{"formula": "Ir(CH3C(O)CHC(CH2)O)(acac)* → Ir(acac)* + CH3C(O)CHC(CH2)O* on the Ir(100) surface", "case": "acac: acetylacetonate", "xc": "optB88-vdW//rev-vdW-DF2", "remark": "this method puts whole depositions too far uphill", "reaction energy with each species adsorbed separately [eV]": -0.23}
{"formula": "Ta4N3 (tantalum nitride)", "sg": "I4/mmm", "case": "Pd_i diffusion, vacancy-ordered rock-salt structure", "xc": "DFT (r2SCAN)", "Bader charge of Pd in the lowest-energy configuration [e]": -1.28, "magnetic moment of Pd in the lowest-energy state [μB]": 0, "ΔV_rel (ground state) [Å³]": 16.2, "shortest Pd–Ta interatomic distance in the most stable configuration [Å]": 2.39, "shortest Pd–N interatomic distance in the most stable configuration [Å]": 3.07}
{"formula": "F/Ge(100)-(2×1) with F-Ge-Ge-F dimers", "case": "etch step (*Ge)2(*GeF)GeF + MeOH(g) → (*Ge)2(*GeF)Ge(OCH3) + HF(g) (MeOH replacing F), simulation cell of 1.28 nm²", "xc": "HSE06-D3(BJ)//r²SCAN+rVV10", "remark": "its k-points omit Γ, so the gap may be too wide", "calculated gap between the highest occupied and lowest unoccupied levels of the thin slab before reaction, including surface states [eV]": 1.75, "vacuum-referenced highest occupied eigenvalue of the slab prior to the step [eV]": -7.59, "lowest unoccupied orbital energy of the initial slab on the absolute vacuum scale [eV]": -5.84, "calculated transition-state bandgap of the thin slab with surface states [eV]": 1.73, "calculated thin-slab band gap including surface states after the reaction step and removal of any gaseous product [eV]": 1.75, "highest occupied energy level of the slab relative to vacuum after the reaction step and removal of any gaseous product [eV]": -7.07}
{"formula": "a-InGaZnO (In:Ga:Zn = 3:1:2)", "case": "O atom (bonded to 1 In, 1 Ga and 1 Zn; 2.93 Å from the defect) at an O vacancy with one H 3.6 Å away (charge -1; as H on metal; the missing O was bonded to 3 In and 1 Ga; the metals nearest to the vacant site are Zn at 1.5 Å, Ga at 1.6 Å, In at 2.5 Å, Zn at 2.8 Å and Zn at 3.5 Å)", "xc": "LAK on r²SCAN geometries", "remark": "such values missed their lab check; a learned potential made the glass; it may ionize in a larger cell; metals trap two of the electrons, and in HSE06 such forms are almost never as stable as charge +1", "¹⁷O QCC (C_Q) [MHz]": 3.85}
{"formula": "product complex of the gas-phase protolysis RuCp2 + PH3 → Ru(PH2)Cp + CpH", "case": "multiplicity: singlet", "xc": "r²SCAN-D4//ωB97X-D3(BJ)", "remark": "not checked against measurements", "enthalpy at 298 K with respect to the infinitely separated reactants [kJ mol⁻¹]": 63.6}
{"formula": "isolated W atom adsorbed on Rh(111) covered by two pseudomorphic Ru overlayers", "xc": "r²SCAN+rVV10", "remark": "this method missed its lab check on metal adatoms; the slab's magnetism may be an artefact; the added element's arrangement is assumed", "E_ads (vs. isolated atom, negative = bound) [eV]": -6.588}
{"formula": "dissociation of adsorbed SiH3Cl into SiH2Cl* and H* on Si-terminated CoSi2(111) bearing 1.8 PF3 per nm²", "case": "in-plane cell area 1.12 nm²", "xc": "harmonic transition-state theory on optB88-vdW//rev-vdW-DF2", "remark": "the same calculation in rev-vdW-DF2 missed its lab check on clean surfaces' barriers; the saddle is mainly another motion than the bond's breaking; DFT didn't follow the whole path", "decadic logarithm of the forward rate coefficient in s⁻¹ at 200 °C": 6.3, "decadic logarithm of the forward rate coefficient in s⁻¹ at 300 °C": 7.4, "decadic logarithm of the forward rate coefficient in s⁻¹ at 400 °C": 8.2, "log10 of the reverse rate constant in s⁻¹ at 300 °C, per site at unit coverages": 2.7}
{"formula": "gaseous NbMe2", "case": "name: dimethylniobium", "xc": "binary-encounter-Bethe (BEB) theory on G0W0 levels//ωB97X-D3(BJ)", "remark": "not checked against measurements", "total electron impact ionisation cross-section at 50 eV [Å²]": 13.8, "total electron impact ionisation cross-section at 70 eV [Å²]": 14.0, "total electron impact ionisation cross-section at 100 eV [Å²]": 13.2, "total electron impact ionisation cross-section at 200 eV [Å²]": 10.1, "total electron impact ionisation cross-section at 500 eV [Å²]": 5.76, "total electron impact ionisation cross-section at 1000 eV [Å²]": 3.46}
{"formula": "ZnSnO3 with an amorphous structure", "case": "reaction Sn-O + NH3 → Sn-NH2 + H-O of one molecule with one Sn-O bond, reaction at Sn in 6-fold O coordination, cleaving a representative 2.04 Å bond to O that is linked to 2 Sn and 1 Zn at 127° and 128° to the cleaved bond", "xc": "r²SCAN+rVV10", "remark": "a learned potential made the glass", "calculated zone-centre energy gap of the cell prior to the molecule's arrival [eV]": 1.22, "calculated reactant-state energy gap of the cell at the Gamma point (molecule alongside) [eV]": 1.41, "calculated supercell band gap at Γ in the product state [eV]": 1.36}
{"formula": "AlN (aluminum nitride)", "case": "Ca–Mg defect pair (Ca_Al–Mg_Al), charge 0, spin 1, about Cs symmetry, nucleus: N with 4 Al at 1.86 to 1.90 Å, 2.79 Å from the atom with the most spin, mean of 2 alike", "xc": "r²SCAN on HSE06 geometries", "remark": "the ground state is unsure; in a test radical the isotropic part was over 25% off the all-electron value", "isotropic part of the nitrogen-14 hyperfine tensor [MHz]": 2.32, "axial part b of the ¹⁴N hyperfine interaction (A∥ = a_iso + 2b) [MHz]": 1.88}
{"formula": "uncovered β-Mo2N (001) surface", "case": "ordered monolayer of the amine C8H19N (R-NH2 → RNH2*, R = octyl), molecules packed at 3.69 per nm², 2 to a cell", "xc": "rev-vdW-DF2", "remark": "this kind of calculation missed its lab check; r2SCAN+rVV10's magnetism here may be an artefact; such changes were mostly too negative", "ΔWF upon coating [eV]": -2.13}
{"formula": "C-type Y2O3", "case": "Al–Zr defect pair (Al_Y–Zr_Y), charge 0, spin 1/2, on the Y site with 6 O at a mean 2.28 Å and the Y site with 6 O at a mean 2.28 Å, about C1 symmetry, nucleus: Zr with 6 O at 2.01 to 2.23 Å, part of the defect, 6.01 Å from the atom with the most spin", "xc": "DD-PBE0 on HSE06 geometries", "N↑ − N↓ in the atom's Voronoi cell [electrons]": 0.000}
{"formula": "amorphous In-Ga-Zn oxide (In:Ga:Zn = 1:4:1)", "case": "Ga atom (bonded to 5 O at 1.87 to 2.06 Å), defect-free, quenched sample 5", "xc": "LAK on r²SCAN geometries", "remark": "such values missed their lab check; a learned potential made the glass", "NQCC C_Q for Ga-71 [MHz]": 20.4}
{"formula": "reaction Ru(cymene)(chd)* + O* → Ru(cyclo[C(C(CH3)2)CHCHC(CH3)CHCH])(chd)* + OH* on Ru(10-11)", "case": "chd: 1,3-cyclohexadiene, cymene: p-cymene", "xc": "harmonic transition-state theory on RPBE//rev-vdW-DF2", "remark": "an adsorbate's ring lies on the surface, and has nearly left its metal", "log10 of the reverse rate constant in s⁻¹ at 300 °C, per site at unit coverages": -14.8}
{"formula": "GaP (gallium phosphide)", "case": "substitutional Mo on the Ga site, total magnetic moment 1 μB for q = 0 and 0 μB for q = -1", "xc": "hybrid DFT (HSE06)", "remark": "such values missed their lab check", "free-to-bound emission linewidth at 0 K (electron capture in charge state 0) [eV]": 0.12, "full width at half maximum of the emission band at 0 K for hole capture at charge -1 [eV]": 0.12}
{"formula": "a-InGaZnO (In:Ga:Zn = 2:1:2)", "case": "O atom (bonded to 3 In at 2.10 to 2.15 Å), undefected host, quenched structure no. 6", "xc": "r²SCAN with semicore states", "remark": "such values missed their lab check; a learned potential made the glass", "¹⁷O QCC (C_Q) [MHz]": 2.96}